{"formula": "aluminium nitride", "sg": "#186", "case": "N-site O at an a-type TED, Burgers vector 1/3⟨11-20⟩, line along [0001], glide plane (1-100), core structure: 4 ring, one defect per 10.0 Å of line", "xc": "r²SCAN", "d_NN(O) at the dislocation core, q = +1 [angstrom]": 1.76, "q_Löwdin(O) at the dislocation core, defect charge q = +1 [e]": -0.82, "distance of the lowest-energy site from the dislocation core centre, charge state +1 [angstrom]": 2.2, "ΔV/V (Voronoi) of its most favorable site in the clean core (q = +1) [%]": -3.2}